the reaction Ru(Me-amd)(CO)2* → Ru(Me-amd)(CO)* + CO* on Ru(10-11) (Me-amd: N,N'-dimethylacetamidinate) was studied in harmonic transition-state theory on rev-vdW-DF2 (remark: this method missed its lab check on barriers), where its base-10 logarithm of the forward reaction rate constant in s⁻¹ at 200 °C equals 9.1, its base-10 logarithm of the forward reaction rate constant in s⁻¹ at 300 °C equals 9.9 and its base-10 logarithm of the forward reaction rate constant in s⁻¹ at 400 °C equals 10.4.
Within harmonic transition-state theory on r²SCAN+rVV10//rev-vdW-DF2, the reaction (EtCp)* → cyclo[C(CHCH3)CHCHCHCH]* + H* on Mo(110) (remark: the same calculation in rev-vdW-DF2 missed its lab check on barriers) is found to have a base-10 logarithm of the forward reaction rate constant in s⁻¹ at 200 °C of 12.9, a base-10 logarithm of the forward reaction rate constant in s⁻¹ at 300 °C of 12.9, a base-10 logarithm of the forward reaction rate constant in s⁻¹ at 400 °C of 12.9 and a log10 of the site-normalized backward rate constant in s⁻¹ at unit coverages, 300 °C of 5.2.
cyclo[CCHCHCHCHCH]* + O* → cyclo[CCCHCHCHCH]* + OH* on Ir(211) was studied in harmonic transition-state theory on rev-vdW-DF2 (remark: this method missed its lab check on barriers), where its log₁₀(k1/s⁻¹), forward step, per site with θ = 1 for each adsorbed reactant, T = 200 °C equals -2.4, its log₁₀(k1/s⁻¹), forward step, per site with θ = 1 for each adsorbed reactant, T = 300 °C equals 0.3, its log₁₀(k1/s⁻¹), forward step, per site with θ = 1 for each adsorbed reactant, T = 400 °C equals 2.3 and its log10 of the site-normalized backward rate constant in s⁻¹ at unit coverages, 300 °C equals 2.9.